First-principles data

FeCoNi3 in Cm by PBEsol -> Fe2Ni3–Co2Ni3 mixing energy (C2/m endmembers as reference) -10.07 meV per atom, Poisson's ratio (Hill) 0.293, speed of sound (longitudinal, polycrystalline) 6.367 km s⁻¹, polycrystalline transverse sound velocity 3.447 km s⁻¹, θD from elastic constants 522.1 K